* low-density non-crystalline InGaZnO4 (mass density 5.53 g/cm³), O atom (of a hydroxyl; neighbours Zn at 1.96 Å (which has 5 O), In at 2.12 Å (4 O); H at 0.967 Å; 0.97 Å from the defect) at interstitial H (charge -1; as a hydroxyl; nearest metals Zn at 2.4 Å, Ga at 2.5 Å, In at 2.5 Å, In at 2.8 Å and Ga at 3.2 Å): r²SCAN (remark: not checked against measurements; a learned potential made the glass; metals trap two of the electrons, and in HSE06 such forms are almost never as stable as charge +1; includes a lasting rearrangement of the glass; without the cell's charged background, about 0.2 eV higher per unit of positive charge; with the core hole its sign may differ) initial-state O 1s core-level shift (CLS) from the mean O binding energy in the defect-free film 0.41 eV, initial-state O 1s core-level binding energy shift relative to the same atom in the defect-free structure 0.85 eV
* regular O atom (as a self-trapping site) near the interface of amorphous HfO2 on amorphous In3GaZn2O8, 5.3 Å deep in the a-HfO2 layer measured from interface 2, bonded to 2 Hf: HSE (remark: one site in one model; the glass itself may hold the carrier; the carrier is trapped on other atoms nearby; this method missed its lab check) thermodynamic transition level ε(+1/0) relative to the valence band maximum of amorphous In3GaZn2O8 0.68 eV, E_CBM(a-In3GaZn2O8) − ε(+1/0) 1.58 eV, thermodynamic transition level ε(+1/0) relative to the valence band maximum of amorphous HfO2 0.59 eV, E_CBM(a-HfO2) − ε(+1/0) 4.96 eV
* diamond cubic Si (space group Fd-3m), Mg on Si's site, charge +1, Td symmetry: RPBE at r²SCAN's lattice ⟨d(Mg–Si)⟩ (defect Mg, 4 neighbors, 64-site cell, 1 k-point) 2.599 angstrom
* amorphous SiBCN (hydrogen content 8 at.%, cell composition Si28B24N54C8H10), one NH3 molecule, min.-energy site, 1 cell, d(center–nearest atom) = 2.45 Å in pristine glass, min. contact d(H···N) = 1.75 Å: r²SCAN+rVV10 (remark: not checked against measurements; the glass is a bond-switching model; for the intact gas, which may also react with the glass) ΔE_sol (free gas → dissolved state, negative if exothermic) -1.88 eV, ZPE correction to the solution energy 0.15 eV
* low-cristobalite SiO2(101) (single-silanol coverage: 4.9 nm⁻²), band of the O-H stretch of weakly hydrogen-bonded OH bonded to Si (one mode per cell) at the reacting site before the step O-H* + Hf(MeCp)2Me(OMe) → O-Hf(MeCp)2(OMe)* + CH4, 1.6 nm² supercell: GGA-PBEsol mean length of the bonds involved in the stretch 0.985 angstrom
* Lu5NiPb3 (space group P63/mcm), r²SCAN geometry: HSE06 + Boltzmann transport with a constant mean free path (remark: not checked against measurements) orbital MR (B ⊥ I, Bλ = 100 T nm, three-axis average) 5.8 %, orbital MR (B ⊥ I, Bλ = 1000 T nm, three-axis average) 120 %, orbital contribution to the longitudinal magnetoresistance at Bλ = 100 T nm, averaged over x, y and z 3.3 %, orbital contribution to the longitudinal magnetoresistance at Bλ = 1000 T nm, averaged over x, y and z 46 %
* HfCp(NMe2)3 adsorbed on hydroxylated hexagonal La2O3(0001), with 10.0 OH per nm², molecular adsorbate, areal density 0.83 nm⁻²: HSE06-D3//r²SCAN+rVV10 (remark: not checked against measurements; one of several forms of this termination; the surface is metastable, as it has a lower form) binding energy to the surface (negative if bound) -1.60 eV
* wurtzite beryllium oxide (space group P63mc), P_O defect: r²SCAN with HSE06 band edges (remark: the host's gap may be too narrow; this method missed its lab check) (0/−) CTL above the VBM 4.52 eV, (0/−) CTL below the CBM 5.04 eV
* amorphous indium gallium zinc oxide with an atomic ratio of In:Ga:Zn = 3:1:1, In atom (bonded to 5 O; 3.48 Å from the defect) at an O vacancy (charge +2; the missing O was bonded to 2 In, 1 Ga and 1 Zn; nearest metals Zn at 2.1 Å, In at 2.4 Å, Ga at 2.5 Å, In at 2.7 Å and Zn at 3.3 Å): r²SCAN (remark: such values missed their lab check, which had only other elements; a learned potential made the glass; includes a lasting rearrangement of the glass) nuclear quadrupole interaction constant C_Q(¹¹⁵In) -212 MHz, η (EFG) 0.62
* Si(ads) on the Rh (100) facet, most favorable site, 1.7 Si atoms nm⁻²: rev-vdW-DF2 signed vertical distance of Si above the clean slab's top atoms 1.33 angstrom, shortest d(Si–Rh) 2.34 angstrom, Bader charge of the silicon atom 0.79 e
* self-trapped-hole peroxide state (q = +2) in a-In-Ga-Zn-O with In:Ga:Zn = 4:2:3, in a few-Å radius around a VBM O site, initial first shell: 3 In at 2.10, 2.11, 2.17 Å and 1 Zn at 2.34 Å: r²SCAN (remark: a learned potential made the glass; not checked against measurements, and a related check on crystals missed; a single hole may be bound too weakly; one site in one model; the holes would rather be in the valence band) effective two-electron correlation energy (U_eff) 0.01 eV
* reaction N2H4* → NH2NH* + H* on Ru(0001) precovered with 0.6 cymene per nm², 1.59 nm² cell, cymene: p-cymene: harmonic transition-state theory on r²SCAN+rVV10//rev-vdW-DF2 (remark: the same calculation in rev-vdW-DF2 missed its lab check on clean surfaces' barriers; any barrier to entering the layer is left out) log10 of the reactive uptake coefficient at 300 °C, excluding site blocking by the layer 0.0
* monoclinic HfO2 (space group P21/c), P on O's site, in its lowest form at each charge: HSE (remark: not checked against measurements) change in defect formation energy at -1.5% volumetric strain under hydrostatic deformation, charge state +1, Fermi level at the VBM 135 meV, change in defect formation energy at +1.5% volumetric strain under hydrostatic deformation, charge state +1, Fermi level at the VBM -146 meV, ΔE_form (-2% biaxial strain, (001) plane, q = +1, EF at VBM) 500 meV, ΔE_form (+2% biaxial strain, (001) plane, q = +1, EF at VBM) -519 meV, formation energy change ΔE_form at the VBM for defect charge +1 (uniaxial stress ∥ [100], -1% strain) 42 meV, formation energy change ΔE_form at the VBM for defect charge +1 (uniaxial stress ∥ [100], +1% strain) -47 meV
* B-doped wurtzite AlN (16.7% of cations replaced), dopants in full columns along [0001], supercell of Al40B8N48, σij = 0 for all components: HSE open-circuit longitudinal sound velocity along the c axis 11.16 km/s
* 4H-SiC(0001) slab with one H adsorbed on every first-layer Si atom, gain peak (mostly the Si-H stretch of SiH bonded to three C) in the infrared difference spectrum (after less before, reacting groups only, field normal to the surface, 20 cm-1 line width) of the step Si-H* + SiMe3(NMe2) → Si-SiMe3* + HNMe2, 1.0 nm² supercell: r²SCAN+rVV10 (remark: not checked against measurements; the product may have lower forms) IR intensity gained per cell (single-line equivalent at equal height) 15 km/mol
* LiPd (space group P-6m2): r²SCAN + SOC (remark: not checked against measurements) ballistic-limit conductance per cross-sectional area, current crossing the (0001) plane 0.255 ×10¹⁵ S/m², ballistic-limit conductance per cross-sectional area, current crossing the (10-10) plane 0.720 ×10¹⁵ S/m², ballistic-limit conductance per cross-sectional area, current crossing the (11-20) plane 0.765 ×10¹⁵ S/m², ballistic-limit conductance per cross-sectional area, current crossing the (10-11) plane 0.647 ×10¹⁵ S/m², average Sharvin conductance per unit area over all plane orientations 0.627 ×10¹⁵ S/m²
* indium gallium oxide (amorphous, 3 In per 1 Ga), O atom (bonded to 3 In; 2.95 Å from the defect) at an O vacancy (charge +2; the missing O was bonded to 2 In and 1 Ga; nearest metals In at 2.1 Å, Ga at 2.4 Å, In at 2.8 Å, In at 3.1 Å and In at 3.5 Å): r²SCAN (remark: not checked against measurements; a learned potential made the glass; includes a lasting rearrangement of the glass; without the cell's charged background, about 0.2 eV higher per unit of positive charge; with the core hole its sign may differ) initial-state O 1s core-level shift (CLS) from the mean O binding energy in the defect-free film 0.14 eV, initial-state O 1s core-level binding energy shift relative to the same atom in the defect-free structure 0.25 eV
* CH3CH(CH3)NCHC(ads) → CH3C(CH3)NCHC(ads) + H(ads) on Si-terminated CoSi2(111): r²SCAN+rVV10//rev-vdW-DF2 (remark: the same calculation in rev-vdW-DF2 missed its lab check) activation energy from the adsorbed reactant 1.25 eV
* monoclinic zirconium dioxide (space group P21/c), Te_O defect, O sublattice position coordinated by 4 Zr atoms, mean separation 2.21 Å, total spin magnetization 1 μB (charge state +5), 0 μB (charge state +4), metastable state of the +4 defect: HSE06 + one-dimensional multiphonon theory (remark: it has rearranged away from the named sites; one charge is never the lowest (negative U); an unsure charge correction; the host also self-traps holes; the repulsion is overstated; depends on where the coupling is taken; such values missed their lab check badly, and real capture can be far faster) direct multiphonon-emission cross section for valence-band hole capture at room temperature, q = +4 1.2e-22 cm², direct multiphonon-emission cross section for valence-band hole capture at 450 K, q = +4 2.1e-21 cm², direct multiphonon rate coefficient for hole capture at room temperature into the defect with initial charge q = +4 7.6e-16 cm³/s, Ea(σp) near 300 K, q = +4 before capture 0.20 eV
* vapor-phase conversion of MoOCl4 and SiH2I2 into MoOCl3I and SiH2ClI by exchange of ligands: transition-state theory with Eckart tunneling on PBE0-D3(BJ)//ωB97X-D3(BJ) (remark: not checked against measurements) base-10 logarithm of the limiting high-pressure rate constant k∞ in cm³ molecule⁻¹ s⁻¹ at 100 °C -24.5, base-10 logarithm of the limiting high-pressure rate constant k∞ in cm³ molecule⁻¹ s⁻¹ at 200 °C -22.6, base-10 logarithm of the limiting high-pressure rate constant k∞ in cm³ molecule⁻¹ s⁻¹ at 300 °C -21.3, base-10 logarithm of the limiting high-pressure rate constant k∞ in cm³ molecule⁻¹ s⁻¹ at 400 °C -20.4
* amorphous indium gallium zinc oxide with an atomic ratio of In:Ga:Zn = 2:1:2, Ga atom (bonded to 5 O; 2.40 Å from the defect) at an O vacancy holding two H (charge +2; as one H on metal and a hydroxyl; the missing O was bonded to 2 In, 1 Ga and 1 Zn; nearest metals Zn at 1.9 Å, In at 2.2 Å, Ga at 2.4 Å, In at 2.6 Å and Zn at 3.2 Å): LAK on r²SCAN geometries (remark: such values missed their lab check; a learned potential made the glass; the sign means little, as η is near 1) ⁷¹Ga quadrupolar coupling constant C_Q 22.6 MHz
* Ru(CO) adsorbed on the Al-terminated RuAl(100) surface: rev-vdW-DF2 nearest-neighbour Ru_ads–Al_surf distance 2.47 angstrom, shortest Ru_ads–Ru_surf distance 2.94 angstrom, r(Ru–C) within the adsorbate 1.90 angstrom, r(C–O) within the adsorbate 1.16 angstrom
* Rh(CH3C(O)CC(CH3)O)(CO)2 on Al/Rh-terminated RhAl(110): rev-vdW-DF2 nearest-neighbour Rh_ads–Al_surf distance 2.37 angstrom, shortest Rh_ads–Rh_surf distance 2.86 angstrom, nearest-neighbour O_ads–Al_surf distance 1.83 angstrom, nearest-neighbour C_ads–Rh_surf distance 2.02 angstrom, longest intra-adsorbate Rh-C bond length 2.35 angstrom, d_max(C-C) within the adsorbate 1.51 angstrom
* transition state of the gas-phase silylation Ta(N(CH3)2)5 + SiH4 → Ta(N(CH3)2)4(SiH3) + HN(CH3)2, on the singlet surface: ωB97X-D3(BJ) breaking Ta–N bond length 2.21 angstrom, Ta-N Mayer bond order (breaking bond) 0.53, breaking H–Si bond length 1.81 angstrom, H-Si Mayer bond order (breaking bond) 0.48, length of the forming Ta–Si bond 3.03 angstrom, Ta–Si Mayer bond order (forming bond) 0.42
* (001)-oriented polar orthorhombic Hf0.5Zr0.5O2 (space group Pca2_1) between short-circuited (110)-oriented molybdenum electrodes, thickness: 8 cation planes, alloy: ordered, electrodes: bcc Mo strained to the film, model: abrupt, single-domain, P reference: cubic fluorite, top interface: 1/2 added F per outermost cation: RPBE on r²SCAN+rVV10 geometries (remark: not checked against measurements) ΔΦBn (mean of top and bottom interfaces, up minus down polarization) 0.24 eV, energy asymmetry between the polar states, E(Pup) − E(P_down) -0.06 J/m²
* BN (space group F-43m), interstitial As, charge -1, no free-carrier scattering, 1e20 defects/cm³: HSE06 (partly with r²SCAN force constants) + T-matrix and Boltzmann transport (remark: the same calculation in r2SCAN missed its lab check on dopants that give free carriers; the defect's scattering is probably a little low; from a small supercell, whose images affect the defect strongly) average inverse relaxation time for phonon-defect scattering at 3 THz (force-constant change ΔK only) 0.31 ns⁻¹, average inverse relaxation time for phonon-defect scattering at 4 THz (force-constant change ΔK only) 1.1 ns⁻¹, average inverse relaxation time for phonon-defect scattering at 6 THz (force-constant change ΔK only) 8.4 ns⁻¹, average inverse relaxation time for phonon-defect scattering at 8 THz (force-constant change ΔK only) 97 ns⁻¹, average inverse relaxation time for phonon-defect scattering at 12 THz (force-constant change ΔK only) 200 ns⁻¹, average inverse relaxation time for phonon-defect scattering at 16 THz (force-constant change ΔK only) 170 ns⁻¹
* amorphous Al2O3 with 7.2 OH per nm², diethyl disulfide adsorbed, 1.11 nm² cell: rev-vdW-DF2//r²SCAN+rVV10 (remark: not checked against measurements; one patch of a glass that a learned potential made; the slab has a lower form) non-dissociative adsorption energy (negative if bound) -1.02 eV
* clean (110) surface of tungsten, reaction Mo(cht)(CO)3 → Mo(cht)(CO)2* + CO* (Mo(cht)(CO)3 = tricarbonyl(cycloheptatriene)molybdenum) at a full inhibitor layer of 3-hexyne (bound by hexyne → C6H9* + ½ H2; 3.4 per nm²), less one molecule per cell,, A = 1.48 nm², P = 10 Pa: transition-state theory on r²SCAN+rVV10 (remark: not checked against measurements; from a constrained structure, not a true saddle; the rate leaves out the wait in a deeper state, so may be far too fast; the top may be a constrained point on the way into the layer; with estimated vibrations) Arrhenius activation energy at 250 °C, relative to the adsorbed state 0.46 eV, log10 of the pre-exponential factor for the reaction from the adsorbed state in s⁻¹ at 250 °C 13.5, base-10 logarithm of the unimolecular rate constant from the adsorbed state in s⁻¹ at 250 °C 9.0, log10 of the reactive sticking probability at 250 °C -3.5
* [ZrCl2(OH)2(H2O)2] in aqueous solution, S = 0 state in a distorted octahedral environment: ωB97M-V/SMD//B3LYP-D4 with no outer waters IAO charge on Zr 1.51 e, mean IAO partial charge on the Cl ligands -0.54 e, average IAO charge per hydroxide ligand -0.39 e, IAO group charge averaged over the water ligands 0.18 e, max q_IAO(H) 0.443 e
* single Sr atom on freestanding 1H-TaS2 monolayer with one S vacancy in the top S layer, transition state for permeation through the layer: rev-vdW-DF2 sheet distortion energy (E_dist) 5.67 eV
* protolytic elimination of HCl from TiCl4 + N2H4 to form Ti(NH2NH)Cl3 in the gas phase: PW6B95-D3(BJ)//ωB97X-D3(BJ) (remark: the same calculation in ωB97M-V missed its lab check on transition metals' reaction enthalpies) enthalpy change from reactants to products at 298 K 0.9 kJ mol⁻¹
* ZrO2:Zn (Pca2₁, 3.12% cation-site substitution, 1.56% of O sites vacant for charge balance), (001) film, -2% biaxial strain, one Zr31ZnO63 SQS: HSE06 on r²SCAN+rVV10 geometries (remark: not checked against measurements) calculated electronic band gap (counting any defect levels) 5.1 eV